First-principles data

- Fe3Si (space group Fm-3m), (110) surface, 5.9 Å film: PBEsol work function 4.9 eV
- (100)-oriented CoFeB2 surface (space group Pmn2_1, orthorhombic), film 9.0 angstroms in thickness: PBE work function 5.0 eV
- (100)-oriented beta-MgAgSb surface, film 8.9 angstroms in thickness: PBE+D3 work function 3.9 eV
- (001)-oriented B20 nickel monosilicide surface (space group P2_13, cubic), film 9.0 angstroms in thickness: r²SCAN work function 4.8 eV; vs lab value: NiSi (Pnma): work function 4.82 eV
- (001)-oriented PdCo surface (space group Fd-3m, cubic), film 7.5 angstroms in thickness: PW91 work function 4.6 eV
- (100)-oriented Ti4CN surface (space group I-4m2, tetragonal), film 8.3 angstroms in thickness: PBEsol work function 3.6 eV
- CrB-type CaSi (space group Cmcm), (001) surface, 5.8 Å film: optB88-vdW work function 3.7 eV
- NiAl, (110) film, about 14 Å thick: PBEsol work function 4.8 eV
- (010)-oriented W2GeSi3 surface (space group Amm2, orthorhombic), film 9.2 angstroms in thickness: rSCAN work function 4.5 eV
- TiZrSe4 (space group P2/m, monoclinic), 2D slab, thickness 1 layer: revPBE (remark: doubtful) work function 5.1 eV
- iron tetraboride, film, in (010) orientation,, slab thickness of about 8 Å: PBEsol (remark: doubtful) work function 5.8 eV
- C40 TaSi2 (space group P6422), (0001) surface, 6.6 Å film: r2SCAN+rVV10 work function 4.3 eV; vs lab value: TaSi2 (P6222): work function 4.71 eV (298 K)
- Pb3Si2C (space group I-4m2), (100) surface, 6.2 Å film: PW91 work function 4.0 eV
- NiAg2Cu3 (space group C2/m), (100) surface, 4.0 Å film: r²SCAN (remark: doubtful) work function 4.4 eV
- (110)-oriented C11b tungsten silicide surface, film 11.4 angstroms in thickness: PBEsol work function 4.4 eV; vs lab value: WSi2 (I4/mmm): work function 4.62 eV
- (110)-oriented cubic stannous telluride surface, film 6.8 angstroms in thickness: MS2 work function 4.4 eV; vs lab value: SnTe (Fm-3m): work function 5.1 eV (8e+20 carriers per cm³, p-type, from Al-Al2O3-SnTe junction, tunnelling)